DFT results

Compound	Symmetry	Functional	Formation energy per atom [eV atom⁻¹]
Cs3RbAu2HCl	Pm	DFT (PBEsol)	-0.58